Calculated properties

CdPb3Se4 (Pm-3m) was studied in SCAN (remark: doubtful: it includes the strain energy of another functional's geometry), where its ΔH_mix relative to PbSe (Fm-3m) and CdSe (Fm-3m) equals 40.85 meV atom⁻¹.
Within PBEsol, the (111) surface of L12 Cu3Au (Pm-3m) (8.6 Å film) (remark: doubtful: the k-mesh, or the interpolation on it, may be too coarse) is found to have a vacuum work function of 5.02 eV.
The (100) surface of HfO2 (Pca21) (10.6 Å film) was studied in LDA, where its valence band maximum below the vacuum level equals 7.25 eV.
Within PBE+D3, In3GaSe2S2 (#156) (under -3% of biaxial strain in the (0001) plane) is found to have a calculated largest E_g near the Fermi energy of 1.163 eV and a calculated energy gap between occupied and unoccupied states of 1.163 eV.
Within PW91, a (11-20)-oriented surface of Al2NP (#160) (8.6 Å film) is found to have a valence band maximum below the vacuum level of 4.93 eV.
Within r2SCAN+D3(BJ), C2As2Te (P-3m1) is found to have a DOS within ~0.2 eV of E_F of 0.211 states/eV per atom.
A (100)-oriented surface of Ti2CN (#59) (9.0 Å film) was studied in LDA (remark: doubtful: it includes the strain energy of another functional's geometry), where its E_surf equals 3.74 J/m².
Within PBEsol, HfZrTa2Nb2V2C8 (R3m) is found to have a density of 9.785 g/cm³, an average nearest-neighbour interatomic distance of 2.189 Å, a unit cell dimension a of 3.130 Å, a c of 60.92 Å, a Zr–neighbour distance averaged over the 6 closest atoms of 2.285 Å and a Hf–neighbour distance averaged over the 6 closest atoms of 2.262 Å.
A (100)-oriented surface of TiNiGeSi (#31) (3.9 Å film) was studied in RPBE (remark: doubtful), where its DOS within ~0.2 eV of E_F equals 0.663 states/eV per atom.
Ga8Te2Se3S3 (#156) was studied in PET-OMat-S+D3(BJ) (machine-learned potential), where its c44 equals 9.18 GPa and its ω_max(Γ) of the simulation cell equals 311.3 cm-1.
Within MACE-MPA-0 (machine-learned potential), a sheet of Al2Ga2TeSeS2 is found to have a mean in-plane stiffness (2D Young's modulus) of 49.29 N/m and an alloy formation energy referenced to the corresponding Ga4TeSeS2 and Al4TeSeS2 sheets of -26.48 meV atom⁻¹.
Al4PSbAs2 (#6) was studied in PBEsol, where its density equals 3.594 g/cm³, its average nearest-neighbour interatomic distance equals 2.447 Å, its unit cell dimension a equals 5.739 Å, its unit-cell edge length b equals 4.063 Å, its c equals 8.135 Å and its angle β between the conventional lattice vectors a and c equals 90.03 degrees.